We ran HSE06+D3 on trigonal BiTeF (P3m1) (+1.6% uniaxial strain along [11-20], other dimensions held) (remark: doubtful: a control may not isolate what it is meant to, or may not be quite as described; without LO-TO splitting) and found that its ω_max(Γ) is 172 cm^-1.